Computed values

Compound  Space group  System  Method  Remark  Result
TiAg2MgS4  I-4  -  PBEsol  -  energy of formation -0.8 eV per atom
uranium oxysulfide  P4/nmm  -  PBEsol  -  net moment 0.6 μB per atom
InAlS2  C2  (100) surface, 10.0 Å film  r²SCAN  -  ionization potential 4.9 eV
rock salt gallium telluride  -  Al_Ga, 1 in 27  HSE06  doubtful  density of states within about 0.4 eV of the Fermi level 0.406 states/eV per atom
MgCdZn2O4  I-4  Ga substituting for Cd, 1 in 5  r²SCAN+D3(BJ)  doubtful  substitution energy -1.4 eV
Sn2Ir2Ba  I4/mmm  -  optB88-vdW  -  density of states within about 0.2 eV of the Fermi level 0.336 states/eV per atom
Mg4BaGeSi2  P4/mmm  Mg_Ge[0], 32-atom cell, from the pure elements  PET-MAD-S 1.6 (machine-learned potential)  -  defect formation energy 2.8 eV
MgPd2Y3  P4/mmm  -  HISS  -  density of states within about 0.4 eV of the Fermi level 0.546 states/eV per atom
VMo2WTe8  P-6m2  Sb_W, 1 in 4  PBEsol+DMFT  -  largest lasting moment of a d shell in the paramagnet 0.822 μB; largest instantaneous moment of a d shell 2.033 μB
Pt5Pd3Cr2  Pm  -  PET-OMat-S (machine-learned potential)  not the ground state  transverse speed of sound in a polycrystal 2.229 km/s; elastic Debye temperature 300.0 K
Mg2Cd3SeTe4  R3m  (11-20) surface, 6.8 Å film  TASK  -  ionization potential 5.7 eV
Au2MgO4  C2/c  V_Mg[0], 28-atom cell  DD-r²SCANH  -  theoretical widest gap near the Fermi level 1.560 eV; theoretical gap between filled and empty levels 1.267 eV; net spin moment of the cell 2 μB; largest spin moment on one atom 0.692 μB